DFT results

formula & space group & functional & formation energy [eV per atom] \\
\hline
SbGa$_{2}$Al$_{2}$N$_{5}$ & R3m, no. 160 & SevenNet-l3i5 (machine-learned potential) & -0.60 \\
CdHg2ZnTe4 & Amm2 & BEEF-vdW & -0.24 \\
In2AsSb & Cm & DFT (PBEsol) & -0.12 \\
Bi2ScO4F & C2/m & DFT (PBEsol) & -2.15 \\